We ran a dielectric-dependent hybrid+SOC on the BaSnxTi1−xO3 (x = 0.25)/BaSnO3 heterojunction, coherently strained to (001)-oriented SrHfO3 and found that its hole barrier from the first layer into the second is 0.539 eV, its calculated first layer's gap is 3.40 eV and its calculated second layer's gap is 3.26 eV.